formula  system  theory  remark  result
second transition-state structure of Si-N bond rupture in aqueous Si(NH2)(OH)2-NH2 (Si₃N₄ cluster) by HF with added H3PO4  3 further explicit waters, etchant at 1 mol/L, its parts already together, associative path; at this point: Si-F forms and 2 H transfers  ωB97M-V/SMD//B3LYP-D4  -  WBI(Si–N_leaving) 0.46; partial charge on the central Si from IAO population analysis 1.85 e; leaving N atom charge (IAO) -0.76 e; WBI(Si–F, forming) 0.14
hydroxylated (-111) face of monoclinic-phase HfO2 with singly coordinated OH at 2.3 nm⁻² and bridging OH at 2.3 nm⁻²  band of the C-H stretch of CH2 bonded to C and Ga (the lower in wavenumber of 2 such; one mode per cell) at the reacting site after the step O-H* + GaEt3 → O-GaEt2* + C2H6, supercell cross-section 1.3 nm²  r²SCAN+rVV10  the product may have lower forms  average bond length for the stretching mode 1.104 Å; Cartesian interatomic force constant along the bond 27.0 eV/Å²